Calculated properties

Compound; Case; Functional; Remark; Reverse reaction barrier with respect to separately adsorbed products [eV]; Change in transition-state energy from the clean surface, with both energies relative to the gas [eV]
reaction NH* → H* + N* on Al/Co-terminated CoAl(110) precovered with 6.6 Al(CH3) per nm²; surface cell area 0.91 nm²; RPBE//rev-vdW-DF2; "the barrier may be too high, as the path starts above the reactants' lowest state; the layer rearranges into a higher form than its reference, and a lower one may exist"; 1.65; 1.40